{"compound": "silver copper fluoride (AgCuF6)", "space_group": "P312", "system": "+1.2% [1-100]/[0001] shear strain", "method": "DFT (PBEsol)", "reflectivity at 589 nm [%]": 56.63, "real refractive index (589 nm)": 1.386, "extinction coefficient k at 589 nm": 2.662, "real refractive index (193 nm)": 0.927, "extinction coefficient k at 193 nm": 0.137}
{"compound": "MoZrCN", "space_group": "P4mm", "method": "DFT (PBEsol)", "remark": "doubtful: two programs disagree under PBEsol", "reflectivity at 589 nm [%]": 54.34, "extinction coefficient k at 589 nm": 3.008}